* AlSiTaO6 (No. 102): MACE-MPA-0 (machine-learned potential) wavenumber of the lowest-lying optical phonon at the Brillouin zone centre (negative if imaginary) 87.57 1/cm
* K2TeCl4Br2 (No. 139): PBEsol wavenumber of the lowest-lying optical phonon at the Brillouin zone centre (negative if imaginary) -50.35 1/cm, mean clamped-ion dielectric constant 3.727, isotropically averaged refractive index n(λ → ∞) 1.930, refractive index difference n_e − n_o 0.127
* CS2 (No. 136), at p = 2 GPa: HSE06+D3 wavenumber of the lowest-lying optical phonon at the Brillouin zone centre (negative if imaginary) 63.28 1/cm
* Zr6C2N (No. 162): HSE06 wavenumber of the lowest-lying optical phonon at the Brillouin zone centre (negative if imaginary) 149.9 1/cm
* SrLa2SnO6 (No. 148): SevenNet-l3i5 (machine-learned potential) wavenumber of the lowest-lying optical phonon at the Brillouin zone centre (negative if imaginary) 109.3 1/cm
* Co2AuSn (P4/mmm), -1% biaxial strain in the (100) plane: PET-OMat-S (machine-learned potential) wavenumber of the lowest-lying optical phonon at the Brillouin zone centre (negative if imaginary) 86.90 1/cm
* Ga2TeSe (P63mc), +1.6% biaxial strain in the (0001) plane: LDA wavenumber of the lowest-lying optical phonon at the Brillouin zone centre (negative if imaginary) 18.63 1/cm
* IrSnS4 (No. 10): HSE06+D3(BJ) wavenumber of the lowest-lying optical phonon at the Brillouin zone centre (negative if imaginary) 100.9 1/cm
* PuRu (Pm-3m), +2.4% uniaxial strain along [110], other dimensions held: PET-OMat-S (machine-learned potential) wavenumber of the lowest-lying optical phonon at the Brillouin zone centre (negative if imaginary) 107.6 1/cm
* Ru3AgCo3 (R3m): PET-OMat-S (machine-learned potential) wavenumber of the lowest-lying optical phonon at the Brillouin zone centre (negative if imaginary) 50.23 1/cm
* HfTa4MoSi4 (No. 83): MACE-MPA-0 (machine-learned potential) wavenumber of the lowest-lying optical phonon at the Brillouin zone centre (negative if imaginary) 89.62 1/cm
* Rh7Zn (No. 225): PET-OMat-S (machine-learned potential) wavenumber of the lowest-lying optical phonon at the Brillouin zone centre (negative if imaginary) 111.7 1/cm
* Cs2BaZn2Te4 (No. 12): PBEsol wavenumber of the lowest-lying optical phonon at the Brillouin zone centre (negative if imaginary) 31.70 1/cm
* Sc4SnSe3 (Cmmm): PET-OMat-S (machine-learned potential) wavenumber of the lowest-lying optical phonon at the Brillouin zone centre (negative if imaginary) 78.03 1/cm
* Mg3Zn3Se4Te2 (No. 156): PET-OMAD-S (machine-learned potential) wavenumber of the lowest-lying optical phonon at the Brillouin zone centre (negative if imaginary) 20.90 1/cm
* CeRuSbO (No. 129): PBEsol wavenumber of the lowest-lying optical phonon at the Brillouin zone centre (negative if imaginary) 74.97 1/cm
* CuCo (No. 51): SevenNet-l3i5 (machine-learned potential) wavenumber of the lowest-lying optical phonon at the Brillouin zone centre (negative if imaginary) 91.47 1/cm
* Co5B2 (No. 15): SevenNet-l3i5 (machine-learned potential) wavenumber of the lowest-lying optical phonon at the Brillouin zone centre (negative if imaginary) 103.5 1/cm
* SrBi2PbO6 (R3): SevenNet-0 (machine-learned potential) wavenumber of the lowest-lying optical phonon at the Brillouin zone centre (negative if imaginary) 68.81 1/cm
* TiCo6Al5 (No. 65): EAM (force field) wavenumber of the lowest-lying optical phonon at the Brillouin zone centre (negative if imaginary) -33.05 1/cm
* AuAg2Te2 (No. 12): PET-OMat-S (machine-learned potential) wavenumber of the lowest-lying optical phonon at the Brillouin zone centre (negative if imaginary) 16.06 1/cm
* CsTl2TaSe4 (No. 121): PET-OMat-S (machine-learned potential) wavenumber of the lowest-lying optical phonon at the Brillouin zone centre (negative if imaginary) 25.38 1/cm
* W5Rh (No. 123): HSEsol wavenumber of the lowest-lying optical phonon at the Brillouin zone centre (negative if imaginary) 93.58 1/cm
* Na2Zn2BiAs (No. 115): PBEsol wavenumber of the lowest-lying optical phonon at the Brillouin zone centre (negative if imaginary) 49.86 1/cm